First-principles data

At the r²SCAN level, an O atom (bonded to 4 Zn; 3.78 Å from the defect) at interstitial H (charge +1; as a hydroxyl; nearest metals In at 2.6 Å, In at 2.7 Å, Zn at 3.0 Å, Zn at 3.6 Å and Zn at 3.8 Å) in low-density non-crystalline InGaZnO₄ (mass density 4.75 g/cm³) (remark: such values missed their lab check; a learned potential made the glass) shows a quadrupole coupling C_Q of ¹⁷O of 1.82 MHz and a field-gradient asymmetry η of 0.11.
According to CCSD(T)//ωB97X-D3(BJ), the gas-phase ion-pair formation e⁻ + Al(vinyl)Cl → Al(vinyl)⁺ + Cl⁻ + e⁻ (remark: not checked against measurements) has a thermochemical threshold energy at 0 K of 7.91 eV.
At the r2SCAN-D4//ωB97X-D3(BJ) level, the gas-phase dissociative electron attachment e⁻ + SbH2Me → SbH2 + CH3⁻ (remark: not checked against measurements) shows a thermochemical threshold energy at 0 K of 2.31 eV.
At the HSE06 level, a vacancy on the Ga sublattice in zinc-blende GaP [F4̄3m] (charge -1, spin 1, about C3v symmetry, nucleus: Ga with 4 P at 2.36 to 2.37 Å, 4.58 Å from the atom with the most spin, mean of 6 alike) (remark: the isotropic part lacks core polarization) shows a principal ⁶⁹Ga hyperfine value (smallest in size) of -4.09 MHz, a principal ⁶⁹Ga hyperfine value (middle in size) of -4.26 MHz and a principal ⁶⁹Ga hyperfine value (largest in size) of -4.53 MHz.
At the HSE06 ΔSCF on r2SCAN+rVV10 geometries level, an S atom (in C6H5S; bonded to C, and to Zr of the surface; accepting an H bond from O) of reacted PhSH (split into C6H5S (on Zr) and H (on O)) on hydroxylated monoclinic ZrO₂(1̄11) surface (4.5 bridging OH/nm²) (at a coverage of 0.75/nm²) (remark: not checked against measurements; other products may be lower) shows a core-level S 2p3/2 binding-energy shift (relative to S bonded to H and C in gaseous PhSH) of -3.32 eV.
According to RPBE//rev-vdW-DF2, the surface step MoO(OH)Cl₂* + H* → MoOCl₂* + H₂O* on the (321) face of molybdenum (remark: only an estimate, as no saddle converged; further bonds break past the saddle) has an activation barrier from the separately adsorbed reactants of 1.98 eV.
At the ωB97M-V//ωB97X-D3(BJ) level, the gas-phase dissociation IrO(OH) → IrO + OH (remark: not checked against measurements; unsure, as CCSD(T) disagrees; a ground state's spin is unsure) shows a bond dissociation energy at 0 K of 4.38 eV.
According to HSE06-D3(BJ)//r2SCAN+rVV10, the reaction Ge-H* + BuSH → Ge-SBu* + H2 (BuSH = butanethiol) on dimerized (100) face of Si₀.₅Ge₀.₅ (2×1 reconstruction, every dimer atom singly H-terminated) (in-plane cell area 1.22 nm²) (remark: r2SCAN+rVV10 missed its lab check on barriers; one random arrangement of the alloy) has an activation barrier (from the adsorbed state) of 1.69 eV and a transition-state energy (relative to the separated reactants) of 1.19 eV.
According to r2SCAN on r2SCAN+rVV10 geometries, an S atom (in C2H5S; bonded to C, and to 4 Ta of the surface) of reacted EtSH (split into C2H5S (on Ta) and H (on Ta)) on pristine Ta(110) (at a coverage of 0.81/nm²) (remark: other products may be lower) has a Bader charge of S (ground state) of -0.89 e, a Bader charge of S (with the core hole, counting its charge) of -0.73 e and an adsorbate's gain of Bader electrons with the core hole (which overstates the charge transfer) of 0.68.
According to PBEsol + Boltzmann transport, Ru2Si [Pnma] (remark: the same calculation in r2SCAN missed its lab check; the mean free path is too short for Boltzmann transport to be reliable) has a phonon-limited resistivity at 295 K (along a) of 48.7 μΩ cm, a phonon-limited resistivity at 295 K (along b) of 24.1 μΩ cm, a phonon-limited resistivity at 295 K (along c) of 42.5 μΩ cm and a phonon-limited resistivity at 295 K (averaged over directions) of 35.1 μΩ cm.
According to TASK on r2SCAN geometries, As-site-doped InAs (F-43m) with 5.6×10²⁰ S atoms per cm³ (3.12% of that sublattice) (neutral dopants in a periodic supercell, lattice constants fixed at the undoped r2SCAN+rVV10 values, without SOC) (remark: not checked against measurements) has a band velocity relative to the undoped band's (corrected for the array's band folding, at the Fermi surface) of 0.98, a spectral weight kept by the unfolded band (at the Fermi surface) of 93 %, a share of the band on S (at the Fermi surface) of 2.0 % and a share of the band on the replaced atom before doping (at the Fermi surface) of 1.3 %.
At the HSE06 level, a gallium–arsenic divacancy (V_Ga–V_As) in zinc-blende GaAs (charge +1, spin 1/2, about Cs symmetry, nucleus: As with 3 Ga at 2.41 to 2.44 Å, 3.63 Å from the atom with the most spin, mean of 2 alike) (remark: sensitive to the k-mesh; the isotropic part lacks core polarization; in a test radical the isotropic part was over 25% off the all-electron value) shows a principal ⁷⁵As hyperfine value (smallest in size) of 113 MHz, a principal ⁷⁵As hyperfine value (middle in size) of 115 MHz and a principal ⁷⁵As hyperfine value (largest in size) of 166 MHz.
According to ωB97M-V//r2SCAN+rVV10, Sn(OtBu)4 adsorbed on α-cristobalite SiO2(101) with 4.9 single silanols per nm² (adsorbed without dissociation, 0.61/nm²) (remark: the same calculation in r2SCAN+rVV10 missed its lab check) has an adsorption energy (negative if bound) of -1.27 eV.
At the r²SCAN level, a Zn atom (bonded to 5 O at 1.96 to 2.16 Å) in amorphous In-Ga-Zn oxide (In:Ga:Zn = 2:1:3) (defect-free, quenched sample 2) (remark: such values missed their lab check; a learned potential made the glass) shows a quadrupole coupling C_Q of ⁶⁷Zn of 30.4 MHz and a field-gradient asymmetry η of 0.63.
At the r2SCAN+rVV10//rev-vdW-DF2 level, CF₂* dissociation to CF* + F* at the (0001) surface of cobalt (remark: the same calculation in rev-vdW-DF2 missed its lab check) shows an activation barrier from the adsorbed reactant of 0.27 eV.
At the scalar-relativistic PBE0 level, a free pair of neutral lithium and arsenic atoms (state: lowest found, energy reference: free atoms) (remark: not checked against measurements) shows an interaction energy (1.4 Å apart) of 5.185 eV, an interaction energy (1.5 Å apart) of 3.346 eV, an interaction energy (1.6 Å apart) of 1.870 eV, an interaction energy (1.8 Å apart) of 0.106 eV and an interaction energy (2 Å apart) of -1.021 eV.
According to r2SCAN+rVV10, partially Cl-substituted Si(100)-(2×1):H (one H per dimer atom, 3.4 H nm⁻² exchanged for Cl) (1.18 nm² slab cell) (remark: this method missed its lab check on level shifts) has a shift of the vacuum level from the unmodified surface (against the potential deep in the slab) of 0.69 eV.
At the ωB97M-V//ωB97X-D3(BJ) level, the electron-induced heterolytic cleavage NbFCl₂ → NbCl₂⁺ + F⁻ in the gas phase (remark: not checked against measurements) shows a thermochemical threshold energy at 0 K of 10.56 eV.
According to r2SCAN-D4/SMD//B3LYP-D4, the aqueous cleavage of the Si-O bond of SiF3-OSO2OH (a cluster model of SiO2 in sulfuric acid) by HF (3 additional explicit water molecules, 1 M etchant, associative mechanism) (remark: this method missed its lab check; no saddle was found, so a constrained structure stands in for it) has a Gibbs energy of the second transition state relative to the separated reactants (Si-O breaks and H transfer, 25 °C) of -57.5 kJ/mol.
At the r²SCAN level, a F-on-O substitution in normal spinel MgAl₂O₄ shows a Bader charge of the F atom (defect charge +1) of -0.95 e and a Bader charge of the F atom (defect charge -1) of -1.02 e.
At the binary-encounter-Bethe (BEB) theory on Hartree-Fock orbitals with an ωB97M-V threshold level, gaseous InBr (name: indium monobromide) (remark: not checked against measurements) shows a peak total electron-impact ionization cross section of 8.59 Å² and an electron energy at the peak of the ionization cross section of 61 eV.
According to r²SCAN, substitutional Cl on Ti sites at the (011) twin boundary in C54 TiSi₂ (3.53 solute atoms per nm², axes named a < b < c) has a shortest Cl-Ti distance of 2.50 Å, a shortest Cl-Si distance of 2.55 Å, a Bader charge of the Cl solute of -0.74 e and an expansion normal to the boundary, relative to the clean one of 0.24 Å.
According to PBEsol on r2SCAN geometries, an excess Ru atom in non-crystalline Ta₃N₅ (charge state 0, averaged over the lowest-energy site in each cell) (remark: not checked against measurements; a learned potential made the glass; charge or spin leaves the guest in some cells; the glass settled further in some cells) has a solution energy (against bulk Ru) of 0.12 eV and a solution energy (against a free Ru atom) of -7.65 eV.
At the LAK on r2SCAN geometries level, an O atom (of a hydroxyl; neighbours In at 2.14 Å (which has 6 O), In at 2.17 Å (6 O); H at 0.976 Å; 0.98 Å from the defect) at interstitial H (charge -1; as a hydroxyl; nearest metals In at 2.5 Å, In at 2.8 Å, In at 2.8 Å, In at 3.1 Å and In at 3.4 Å) in amorphous In-Zn oxide (In:Zn = 2:1) (remark: such values missed their lab check; a learned potential made the glass; metals trap two of the electrons, and in HSE06 such forms are almost never as stable as charge +1; includes a lasting rearrangement of the glass) shows a quadrupole coupling C_Q of ¹⁷O of -5.86 MHz and a field-gradient asymmetry η of 0.73.
According to HSE06, monoclinic HfO₂, space group P21/c, doped with cobalt (6.25% of cation sites) and containing 3.12% compensating oxygen vacancies (fully relaxed, single Hf₃₀Co₂O₆₂ SQS) (remark: not checked against measurements) has a shortest edge of the pseudocubic cell of 5.134 Å, a middle edge of the pseudocubic cell of 5.161 Å and a longest edge of the pseudocubic cell of 5.298 Å.
At the rev-vdW-DF2 level, CFCOH* dissociation to CFCO* + H* at the (211) surface of rhodium (remark: this method missed its lab check) shows an activation barrier from the adsorbed reactant of 0.85 eV and an energy of the transition state relative to the gas-phase reactant of -3.86 eV.
At the ωB97M-V//ωB97X-D3(BJ) level, gaseous PtF3⁺ (triplet, cation of: platinum trifluoride) (remark: a ground state's spin is unsure) shows an electronic energy of the singlet relative to the triplet of 0.03 eV.
At the r2SCAN+rVV10 with PBEsol's Born charges and ε∞ level, the rutile phase of TiO₂ ((111) film strained 25% of the way to the lattice of SnO2, space group C2, the ideal rutile cell's axes a ≤ b, single domain at 0 K and fixed strain) (remark: this method missed its lab check; its symmetry isn't settled; undoped rutile TiO2 comes out much too soft) shows a mean static permittivity of 395, a static permittivity normal to the film of 295, a static permittivity along a of 276, a static permittivity along b of 276 and a static permittivity along c of 630.
At the r²SCAN level, the fcc Cu(111) / 2 atomic planes of bcc W(110) / fcc Cu(111) junction (listed from the bottom up, matched at 9:7:9 surface cells, strained by up to 1.7%, each crystal's close-packed rows turned from the last one's by 7° then 7°, the two leads aligned) (remark: an idealized interface) shows a net Bader charge per area of the lower Cu of -2.1 e/nm², a net Bader charge per area of the W of 4.1 e/nm² and a net Bader charge per area of the upper Cu of -2.1 e/nm².
At the r²SCAN level, a-SiO₂ (1 OH : 6 Si) with a single K interstitial (charge state +1, averaged over cells) (remark: the glass is a bond-switching model) shows a Bader charge of K (at the transition state of migration) of 0.90 e, a net spin moment (at the transition state of migration) of 0 μB, a distance from K to its nearest atom (at the transition state of migration) of 2.48 Å and a strain energy of the glass (at the transition state of migration) of 0.54 eV.
At the B2GP-PLYP-D3(BJ)//ωB97X-D3(BJ) level, gaseous ZnH(OH) (name: hydrido(hydroxo)zinc) (remark: not checked against measurements; the ion is at best metastable) shows an adiabatic electron affinity of -0.21 eV and an anion vertical detachment energy of 0.50 eV.
At the r2SCAN+rVV10//rev-vdW-DF2 level, Ir(C₂H₄)₂/Ir(111) (remark: the same calculation in rev-vdW-DF2 missed its lab check) shows a formation energy (against Ir(s), CH4(g) and H2(g)) of 3.43 eV.